{"formula": "P substituting for W at the (112)[1-10] symmetric tilt grain boundary in C11b WSi2", "case": "substituting on the most open W site, one solute atom per 0.82 nm²", "xc": "r²SCAN", "remark": "not checked against measurements; the solute relaxes over 1 Å off that site", "energy of the segregated solute minus that of the solute on a substitutional site in bulk WSi2 [eV]": -2.57}
{"formula": "Cl substituting for Si at the coincidence interface of tetragonal WSi2(110) with N-terminated TiN(111)", "case": "substituting for Si 1.1 Å from the interface plane, one solute atom per 0.71 nm², matched at 4:9 surface cells, rotated by 0.2°, TiN strained by 1.2% and 0.4%", "xc": "r²SCAN", "remark": "not checked against measurements; an idealized interface, with no sites tried inside the TiN; the solute relaxes over 1 Å off that site", "energy of the segregated solute minus that of the solute on a substitutional site in bulk WSi2 [eV]": -2.86}